Computed values

- wurtzite GaN in P63mc, B on Ga's site next to P on N's site, charge +1, spin 1/2, about Cs symmetry, nucleus: B with 3 N at 1.57 to 1.58 Å and 1 P at 2.15 Å, part of the defect, 2.15 Å from the atom with the most spin: HSE06 (remark: this charge is never the stable one; in a test radical the isotropic part was over 25% off the all-electron value) principal ¹¹B hyperfine coupling constant of smallest magnitude -13.4 MHz, intermediate-magnitude principal value of the ¹¹B hyperfine tensor -27.5 MHz, largest-magnitude principal value of A(¹¹B) -27.6 MHz, core-polarization correction to the ¹¹B Fermi-contact hyperfine coupling -3.26 MHz
- MgO in Fm-3m, B on Mg's site next to Ti on Mg's site, charge -1, spin 1, about Cs symmetry, nucleus: B with 1 O at 1.35 Å, 1 Ti at 2.17 Å and 2 Mg at 2.51 Å, part of the defect, 2.17 Å from the atom with the most spin: HSE06 (remark: in a test radical the isotropic part was over 25% off the all-electron value) principal ¹¹B hyperfine coupling constant of smallest magnitude 82.0 MHz, intermediate-magnitude principal value of the ¹¹B hyperfine tensor 92.0 MHz, largest-magnitude principal value of A(¹¹B) 129 MHz, core-polarization correction to the ¹¹B Fermi-contact hyperfine coupling -10.8 MHz